Computed values

Formula; Symmetry; Case; Functional; Magnetic moment [Bohr magnetons per atom]
hcp Co; -; (10-10)-oriented surface, film thickness 12.8 Å; DFT-r2SCAN; 1.76
lithium vanadium cobalt phosphide (Li2VCoP2); P-4m2; -; DFT-PBE; 0.15